{"compound": "ordered PbHf0.25Zr0.75S3", "space_group": "Pm", "method": "WC", "remark": "doubtful: it includes the strain energy of another functional's geometry", "ΔH_mix relative to PbZrS3 (Pnma) and PbHfS3 (Pnma) [meV atom⁻¹]": 0.163}
{"compound": "Pb4Hf3ZrS12", "space_group": "Pm", "method": "HSE03", "remark": "doubtful: it includes the strain energy of another functional's geometry", "ΔH_mix relative to PbZrS3 (Pnma) and PbHfS3 (Pnma) [meV atom⁻¹]": 0.257}